{"formula": "Ca2CoWO6 (calcium cobalt tungsten oxide)", "sg": "No. 146", "xc": "HSE06 hybrid DFT", "calculated E_gap [eV]": 3.35}